Calculated properties

compound	space group	case	functional	result
C₁₆H₁₂N₂O₈PtS₄	P-1	pressure: 8 GPa	r2SCAN+D3(BJ)	longest distance from Pt to its first shell of neighbours 2.293 Å; change in volume -20.17 %
Nb16CuPt	Cmmm	-	r²SCAN	longest distance from Pt to its first shell of neighbours 2.826 Å
Rh2Pt5	C2/m	+2% uniaxial strain along [100]	r²SCAN	longest distance from Pt to its first shell of neighbours 2.840 Å; mean transverse strain -0.746 %
Co₃Pt₂Cu	C2/m	-1.5% biaxial strain parallel to (001)	r²SCAN	longest distance from Pt to its first shell of neighbours 2.825 Å; strain normal to the (001) plane 1.705 %
Pt₂Ni₃Al₅	P2/m	uniaxial [001] strain of -1.2%	r²SCAN	longest distance from Pt to its first shell of neighbours 3.025 Å; mean transverse strain 0.515 %
TaPtS₄	P2/m	pressure: 1 GPa	r2SCAN+D3(BJ)	longest distance from Pt to its first shell of neighbours 2.420 Å; change in volume -2.618 %
Pt3Pd2In	Fddd	-2% biaxial strain in the (001) plane	r²SCAN	longest distance from Pt to its first shell of neighbours 2.896 Å; strain normal to the (001) plane 2.607 %
ZrPtS₄	P2/m	uniaxial [001] strain of +1%	r2SCAN+D3(BJ)	longest distance from Pt to its first shell of neighbours 2.438 Å; mean transverse strain -0.219 %
V₃RhPt₄	Amm2	pressure: 8 GPa	r²SCAN	longest distance from Pt to its first shell of neighbours 2.778 Å; change in volume -2.770 %
Hf3PtS2Se6	P2/m	+0.5% uniaxial strain along [010]	HSE06+D3	longest distance from Pt to its first shell of neighbours 2.554 Å; mean transverse strain -0.093 %
Pt₂CoNiAl₆	Pm	+4.5% biaxial strain parallel to (001)	r²SCAN	longest distance from Pt to its first shell of neighbours 3.020 Å; strain normal to the (001) plane -3.074 %
Hf₂Pt₃Cu₃	Pmmm	pressure: 4.5 GPa	r²SCAN	longest distance from Pt to its first shell of neighbours 2.799 Å; change in volume -2.189 %
Pt₅Se₉Te	Cm	uniaxial [001] strain of -1.2%	r2SCAN+D3(BJ)	longest distance from Pt to its first shell of neighbours 2.646 Å; mean transverse strain 0.447 %
Ir₇Pt	Fmm2	-	r²SCAN	longest distance from Pt to its first shell of neighbours 2.769 Å
Ti3Pt3Ge2Si	Imm2	-0.8% biaxial strain in the (001) plane	r²SCAN	longest distance from Pt to its first shell of neighbours 2.606 Å; strain normal to the (001) plane 0.973 %
Fe₄PtPdNi₂	Cmmm	-	GGA-PBEsol	longest distance from Pt to its first shell of neighbours 2.614 Å
α-TiPt	-	-	r²SCAN	longest distance from Pt to its first shell of neighbours 2.940 Å
TiSnPt2S8	C2/m	+0.8% uniaxial strain along [001]	r²SCAN	longest distance from Pt to its first shell of neighbours 2.410 Å; mean transverse strain -0.173 %
TiNiSi-type TiPtGe	-	-2.25% biaxial strain parallel to (001)	r²SCAN	longest distance from Pt to its first shell of neighbours 3.086 Å; strain normal to the (001) plane 2.016 %
Pt₃Ni₅Ge₃Si₅	Cm	pressure: 6 GPa	r²SCAN	longest distance from Pt to its first shell of neighbours 2.829 Å; change in volume -3.208 %
PtNb2S6	C2/m	at 3 GPa	r2SCAN+D3(BJ)	longest distance from Pt to its first shell of neighbours 2.325 Å; change in volume -5.744 %
Mo₃RuIrPt	Amm2	uniaxial [001] strain of +2.4%	r²SCAN	longest distance from Pt to its first shell of neighbours 2.898 Å; mean transverse strain -0.700 %
MoWPt₄	C2/m	+0.8% biaxial strain parallel to (100)	r²SCAN	longest distance from Pt to its first shell of neighbours 2.838 Å; strain normal to the (100) plane -0.536 %
Pd8Ni3Pt	P1	+0.8% uniaxial strain along [100]	GGA-PBEsol	longest distance from Pt to its first shell of neighbours 2.939 Å; mean transverse strain -0.310 %